DFT results

Q: What does DFT-HSE06 give for Cu3AgZn2Si2Te8 [C2, monoclinic] (remark: doubtful: it includes the strain energy of another functional's geometry)?
A: The energy of mixing from Cu2ZnSiTe4 and Ag2ZnSiTe4 in the I-42m structure is 4.640 meV/atom.